According to r2SCAN+rVV10 with the gap of HSE06, with independent particles, Hg₂CdSeS₂ (Cmc2₁) (gap: HSE06, wavelength: 2000, height: 310) has a max. principal RI (λ = 2000 nm) of 2.88.